First-principles data

crystal & case & theory & remark & ground-state IAO charge of Si [e] \\
\hline
amorphous SiO$_{2}$ with an amorphous Al$_{2}$O$_{3}$ overlayer & Si atom (bonded to 3 O at 1.63 to 1.67 Å and 1 Si at 2.37 Å; 1.4 Å from the defect's centre; 2.5 Å into the amorphous SiO2 from the interface) at an O vacancy (charge 0; 3.1 Å into the amorphous SiO2 from the interface) in a stack & HSE & one small model of the interface & 1.36 \\
SiO$_{2}$ on (001) silicon under 1.5% in-plane biaxial compression & Si atom (bonded to 4 Si at 2.34 to 2.56 Å; 2.1 Å from the defect's centre; 6.3 Å into the Si from the interface) at a Si vacancy (charge -2; 7.7 Å into the Si from the interface) in a stack & HSE & one small model of the interface & -0.10 \\